Computed values

With r2SCAN+rVV10, we obtain for Cd₃TeSe₂ (001) (Fdd2) (terminated by a half layer of Cd over TeSe₂, from the bulk band edges) an electron affinity χ of 4.52 eV.
With r2SCAN, we obtain for the (110) surface of SrMg4Ag2 (P42/mnm) (ending in Ag (out of Mg2Ag) over 2 Mg (out of Mg2Ag) and 2 Mg) a Δz of surface Ag (positive away from the slab center) of -0.38 Å.
With HSE06, we obtain for Cd₂TeSe (101̄0) (P3m1) (terminated by CdTe over CdSe, from the bulk band edges) an electron affinity χ of 4.74 eV.
With r2SCAN, we obtain for CrGa₄ (211) (Im3̄m) (terminated by 2 Ga over CrGa₂ and, on the other side, terminated by CrGa₂ over 2 Ga) an average surface energy of the two slab faces of 1.65 J m⁻² and a mean surface stress (fxx + fyy)/2 (tension positive) of 0.0 N/m.
With r2SCAN+rVV10 on a learned potential's paths, we obtain for Se migration by the vacancy mechanism in rhombohedral Sb2Se3 (R-3m) (charge: -2, path: the easiest that leads in all three directions) a 3D migration barrier of 1.52 eV.
With r2SCAN, we obtain for TlTaS₃ (101) (Pnma) (terminated by Tl (out of TlS₂) over S, Tl, 2 S (out of TlS₂) and Ta) a surface formation energy of 0.23 J m⁻².
With r2SCAN, we obtain for the La(Al)–La(Al) pair in α-alumina (R3̄c) a binding energy for La(Al)⁺¹ + La(Al)⁺¹ → (La(Al)-La(Al))⁺² (energy cost of separating the pair) of 0.17 eV, a binding energy for La(Al)⁰ + La(Al)⁺¹ → (La(Al)-La(Al))⁺¹ (energy cost of separating the pair) of 0.55 eV and a binding energy for La(Al)⁰ + La(Al)⁰ → (La(Al)-La(Al))⁰ (energy cost of separating the pair) of 0.25 eV.
Calculations on the (130) surface of Cu2Se3 (Fdd2) (ending in Cu over Se) with r2SCAN yield an average surface stress (fxx + fyy)/2 (positive in tension) of 0.5 N/m.
Calculations on the point defect V(O) in La₂As₄O₉ (P1̄) (on the 2i (0.15, 0.6, 0.64) site) with r2SCAN with HSE06 band edges (remark: further charges may be stable) yield a number of unpaired electrons (q = +2) of 0.00, a number of unpaired electrons (q = 0) of 0.00, a number of unpaired electrons (q = -1) of 1 and a number of unpaired electrons (q = -2) of 0.00.
Calculations on a neutral C vacancy in Sc2NiPtC (P4/mmm) (C-rich) with r2SCAN yield a ΔEf of 0.23 eV.
With HSE06, we obtain for the (10-10) surface of MgZnSnF6 (P312) (ending in SnF2 over Mg, from the bulk band edges) an ionization potential (IP) of 6.95 eV.
Calculations on the point defect Co(Nb) in AgNb₃O₈ (Ibam) (8j, frac. coords. 0.24 0.23 0) with r2SCAN with HSE06 band edges (remark: further charges may be stable) yield an acceptor ionization energy (0/-1) of 0.85 eV, an acceptor level (0/-1) below Ec of 2.19 eV, a double acceptor level (-1/-2) above Ev of 1.18 eV, a double acceptor level (-1/-2) below Ec of 1.86 eV, a triple acceptor level (-2/-3) above Ev of 1.94 eV and a triple acceptor level (-2/-3) below Ec of 1.10 eV.
Calculations on the point defect Zr(La) in LaGaOS₂ (Pbcm) (at the defect's most favorable μ limit) with r2SCAN with HSE06 band edges yield a defect formation energy at the valence band maximum (q = +1) of 1.63 eV, a defect formation energy at the valence band maximum (q = 0) of 3.57 eV and a defect formation energy at the valence band maximum (q = -1) of 5.98 eV.
With HSE06, we obtain for rubidium tetracyanoplatinate (100) (Imma) (terminated by a half layer of Rb over N, from the bulk band edges) an ionization potential (IP) of 5.52 eV.
With r2SCAN, we obtain for ScMg₂Ag (100) (F4̄3m) (terminated by a half layer of ScMg over MgAg) a Δz of surface Sc (positive away from the slab center) of -0.59 Å and a Δz of surface Mg (positive away from the slab center) of -0.51 Å.
With r2SCAN+rVV10 with HSE06 band edges, we obtain for the point defect V(Zn) in AgZn₂InTe₄ (I4̄2m) (at the defect's most favorable μ limit) a defect formation energy with EF halfway between the VBM and CBM of 0.48 eV.
With r2SCAN, we obtain for CaAs₂O₆ (101̄0) (P3̄1m) (terminated by 2 O over As, from the bulk band edges) an ionization potential (IP) of 9.19 eV.
Calculations on InAlSb₂ (112) (P4̄m2) (terminated by InAlSb₂ over InAlSb₂, from the bulk band edges) with HSE06 yield an electron affinity χ of 3.70 eV.
With r2SCAN, we obtain for the (001) surface of Sr2Zn4AlSi3 (P-4m2) (ending in half a plane of Sr over Si) a workfunction of 2.57 eV.
With r2SCAN, we obtain for interstitial zinc (Znᵢ) diffusion in gallium phosphide (q=0) an Em (3D) of 1.10 eV.
With r2SCAN+rVV10 with HSE06 band edges, we obtain for the point defect Co(In) in InAl₃Sb₄ (P4̄3m) (at the defect's most favorable μ limit) a defect formation energy at the valence band maximum (q = +2) of 3.10 eV, a defect formation energy at the valence band maximum (q = +1) of 2.64 eV, a defect formation energy at the valence band maximum (q = 0) of 2.28 eV, a defect formation energy at the valence band maximum (q = -1) of 2.36 eV and a defect formation energy at the valence band maximum (q = -2) of 3.78 eV.
With HSE06, we obtain for the Si(Ga)–Fᵢ pair in gallium nitride (remark: Si_Ga–F_i(+2) can rearrange into a lower defect) a magnetic moment (q = +2) of 0 μ_B.
With r2SCAN, we obtain for iridium dissolved at low concentration in Zr₅Te₄ (I4/m) (remark: it replaces Te) a ΔH_sol at saturation of 1.83 eV and a ΔV of 0.9 Å³ per solute atom.
Calculations on CrAsTe4 (P2/m) with r2SCAN+rVV10 yield a net moment μ_net of the free-standing layer of 2.13 μB per formula unit, a layer thickness z_max − z_min from atomic coordinates of 3.31 Å, a bulk layer spacing d of 5.79 Å and a shortest interlayer contact of 3.26 Å.